{"formula": "monoclinic Sr2CrNbO6", "sg": "C2/m", "case": "ferromagnetic (010) sheets with alternating magnetization", "xc": "PBEsol", "density [g/cm³]": 5.762, "mean distance to the nearest neighbour [Å]": 2.084}
{"formula": "orthorhombic Lu3NbO7", "sg": "Pnma", "xc": "PBEsol", "density [g/cm³]": 8.810, "mean distance to the nearest neighbour [Å]": 2.061, "lattice constant a [Å]": 7.235, "lattice constant b [Å]": 10.30, "lattice constant c [Å]": 7.386, "mean distance from the Lu site to its first shell of neighbours [Å]": 2.287}
{"formula": "pyrite-type GeN2", "case": "under biaxial strain of -0.5% in the (001) plane", "xc": "r²SCAN", "density [g/cm³]": 6.559, "mean distance to the nearest neighbour [Å]": 1.637, "shortest distance from N to its first shell of neighbours [Å]": 1.454, "longest distance from N to its first shell of neighbours [Å]": 1.454, "strain normal to the (001) plane [%]": 0.240}
{"formula": "monoclinic La2Mg5Zn3", "sg": "C2", "xc": "r²SCAN", "density [g/cm³]": 4.101, "mean distance to the nearest neighbour [Å]": 2.794, "lattice constant a [Å]": 11.17, "lattice constant b [Å]": 6.816, "lattice constant c [Å]": 6.336, "β of the conventional cell [°]": 91.05}
{"formula": "orthorhombic LaCoGaSi", "sg": "Cmcm", "xc": "PBEsol", "density [g/cm³]": 6.741, "mean distance to the nearest neighbour [Å]": 2.547, "lattice constant a [Å]": 4.122, "lattice constant b [Å]": 17.06, "lattice constant c [Å]": 4.142, "mean distance from the Co site to its 5 nearest neighbours [Å]": 2.360}
{"formula": "monoclinic BePbPSb", "sg": "Cc", "xc": "r²SCAN", "density [g/cm³]": 6.183, "mean distance to the nearest neighbour [Å]": 2.371, "lattice constant a [Å]": 8.263, "lattice constant b [Å]": 8.272, "lattice constant c [Å]": 7.069, "β of the conventional cell [°]": 124.9}
{"formula": "YLuFe2CGe2", "sg": "Cm", "xc": "r²SCAN", "density [g/cm³]": 8.102, "mean distance to the nearest neighbour [Å]": 2.149, "lattice constant a [Å]": 10.57, "lattice constant b [Å]": 3.927, "lattice constant c [Å]": 6.722, "β of the conventional cell [°]": 128.5}
{"formula": "tetragonal Ni7Pd9", "sg": "I4/mmm", "xc": "r²SCAN", "density [g/cm³]": 10.74, "mean distance to the nearest neighbour [Å]": 2.578, "mean distance from the Ni site to its 12 nearest neighbours [Å]": 2.654}
{"formula": "CoRhAu", "sg": "P4/nmm", "xc": "PBEsol", "density [g/cm³]": 14.42, "mean distance to the nearest neighbour [Å]": 2.581, "lattice constant a [Å]": 2.703, "lattice constant c [Å]": 11.31, "mean distance from the Co site to its 12 nearest neighbours [Å]": 2.641}
{"formula": "tetragonal Ta2CoZn", "sg": "P4/mmm", "xc": "r²SCAN", "density [g/cm³]": 13.62, "mean distance to the nearest neighbour [Å]": 2.678, "lattice constant a [Å]": 2.795, "lattice constant c [Å]": 7.584, "mean distance from the Ta site to its 14 nearest neighbours [Å]": 2.897}
{"formula": "orthorhombic C2HgN2S2", "sg": "Cmce", "measured": "C2HgN2S2 (C2/m): density = 3.71 g/cm³", "xc": "r2SCAN+D3(BJ)", "density [g/cm³]": 3.948, "mean distance to the nearest neighbour [Å]": 1.422, "lattice constant a [Å]": 6.255, "lattice constant b [Å]": 11.87, "lattice constant c [Å]": 7.177, "mean distance from the S site to its first shell of neighbours [Å]": 1.617}
{"formula": "tetragonal La2PdAl", "sg": "P4/mmm", "xc": "PBEsol", "density [g/cm³]": 6.955, "mean distance to the nearest neighbour [Å]": 3.195, "lattice constant a [Å]": 4.878, "lattice constant c [Å]": 4.126, "mean distance from the La site to its 12 nearest neighbours [Å]": 3.279}